Computed values

AM05 run on Sn₂HfZrO₆ (P4/mmm, #123) finished: theoretical energy gap = 1.75 eV
optB88-vdW run on TaWSSe₃ (P3m1, #156), +1.5% biaxial strain in the (0001) plane finished: theoretical energy gap = 0.00 eV
HSE06@PBE run on GeSnO₄ (P2₁/c, #14) finished: theoretical energy gap = 2.47 eV
PBE+D3(BJ) run on ScInSe₂Te (R3m, #160) finished: theoretical energy gap = 0.22 eV